## amorphous SiO2 surface with 4.1 OH groups per nm², band of the O-H stretch of weakly hydrogen-bonded OH bonded to Si (mixed with the O-H stretch of hydrogen-bonded OH bonded to Si; one mode per cell) at the reacting site before the step O-H* + O-Si(nPr)Cl2* → (O)2Si(nPr)Cl* + HCl (earlier: Si(nPr)Cl3 binds at O-H and loses Cl as HCl), 1.5 nm² supercell
rev-vdW-DF2 results
remark: not checked against measurements; one small patch, and a learned potential made the glass
infrared intensity per cell for polarization perpendicular to the surface: 1.8 km/mol